Simulation summary

- rutile SnO2 (space group P42/mnm), Zr migration by the vacancy mechanism, path: the lowest for long-range travel, on Sn's site, paired with a vacancy of Sn, charge -4: r2SCAN (remark: not checked against measurements) energy barrier to migration with the cell volume changed hydrostatically by -1.5% 3.364 eV, energy barrier to migration with the cell volume changed hydrostatically by +1.5% 3.458 eV, migration energy at -2% biaxial strain in the (001) plane 3.228 eV, E_m under [100] uniaxial stress at -1% strain (most favourable orientation) 3.327 eV, E_m under [100] uniaxial stress at +1% strain (most favourable orientation) 3.344 eV